| crystal | space group | system | method | result |
|---|---|---|---|---|
| Ca3S2Se | P-6m2 | - | DFT (r2SCAN) | m_e* 0.60 m_e |
| In2GaNAs2 | Imm2 | (100)-oriented surface, 5.9 Å film | DFT-PBE | theoretical band gap 0.67 eV |
| CsCl-type LaHg | Pm-3m | (110) surface, 5.5 Å film | DFT-PBE | theoretical band gap 0.00 eV |
| ZrNb3C2N2 | P3m1 | - | PET-OMat-S (machine-learned potential) | lowest q = 0 optical phonon frequency ν_opt (minus sign if imaginary) 99.57 cm⁻¹ |